Simulation summary

Calculations on ordered Ba$_{0.75}$Sr$_{0.25}$O (space group Amm2, No. 38) with r2SCAN (remark: doubtful: the cell and its end members may not have kept one structure) yield a formation energy referenced to the P42/mnm phases of BaO and SrO of 7.492 meV atom⁻¹. Calculations on the point defect Pb$_{\mathrm{Te}}$ in hexagonal GaTe (1 in 16) with PET-OMat-S+D3(BJ) (machine-learned potential) yield a substitution energy E$_{sub}$ of 1.95 eV. Calculations on the point defect Ag$_{\mathrm{Au}}$ in BaMg$_2$Au$_2$ (space group I4/mmm, No. 139) (1 in 10) with BLYP yield an electronic density of states near the Fermi level (within about 0.4 eV) of 0.503 states/eV per atom. Calculations on the neutral point defect V$_{\mathrm{Co}}$ (site 1 of 2) in Co$_2$NiCu (space group I$\bar{4}$m2, No. 119) (32-atom cell) with r2SCAN yield an electronic density of states near the Fermi level (within about 0.4 eV) of 0.828 states/eV per atom, a spin polarisation of the electronic states near the Fermi level of -66.50 %, a net spin magnetic moment per cell of 33.74 μ_B and a maximum site-projected spin moment of 2.090 μ_B. Calculations on a neutral F interstitial in Ga2Al3As4Sb (space group Imm2) (30-atom cell) with LDA yield a calculated widest DOS gap near the Fermi level E$_F$ of 0.507 eV and a calculated electronic gap between occupied and empty levels of 0.000 eV. Calculations on a sheet of SnAt2 (space group P63mc) (3 layers) with TASK yield an E$_{vac}$ − E$_{VBM}$ of 5.36 eV. With LDA, we obtain for the point defect Sn$_{\mathrm{Ge}}$ in ZnGePAs (space group I2$_1$2$_1$2$_1$, No. 24) (1 in 8) (remark: doubtful: it includes the strain energy of another functional's geometry) a substitution energy E$_{sub}$ of 0.13 eV. Calculations on fcc Pd with PBEsol+DMFT yield a largest local d moment surviving at long times in the paramagnet of 0.134 μ_B, a maximum short-time (τ = 0) d-shell moment of 0.735 μ_B and a mass enhancement factor of 1.293. With HSE06, we obtain for Ga$_2$AlAs$_3$ (space group P31m, No. 157) a V/N of 22.9 Å³ per atom. Calculations on a (100)-oriented RaCrS$_2$ surface (space group P4/nmm, No. 129) (9.2 Å film) with PBEsol yield a net magnetization of 1.00 μ_B/atom. Calculations on a (100)-oriented BaFeRhAs$_2$ surface (space group I$\bar{4}$m2, No. 119) (7.9 Å film) with r²SCAN+rVV10 yield a net magnetization of 0.45 μ_B/atom. With PBEsol, we obtain for the (110) surface of YAuAgIn (space group F-43m) (7.3 Å film) a work function of 3.89 eV. With HSE06, we obtain for In$_3$Ga$_4$As$_2$Sb$_5$ (space group P1, No. 1) a calculated widest DOS gap near the Fermi level E$_F$ of 0.238 eV and a calculated electronic gap between occupied and empty levels of 0.238 eV. Calculations on the (010) surface of Au6Ag5Sn (space group C2/m) (4.4 Å film) with SevenNet-l3i5 (machine-learned potential) yield a surface formation energy of 0.84 J/m^2. Calculations on the neutral point defect v$_{\mathrm{V}}$ (4-fold site) in V$_4$C$_3$ (space group Cmmm, No. 65) (28-atom cell, C-rich) with HSE06 (remark: doubtful: it includes the strain energy of another functional's geometry) yield an E$_f$ of 2.90 eV. Calculations on the point defect La$_{\mathrm{Ti}}$ in B2 TiRu (1 in 16) with PBEsol+DMFT yield a largest local d moment surviving at long times in the paramagnet of 0.059 μ_B and a maximum short-time (τ = 0) d-shell moment of 1.559 μ_B.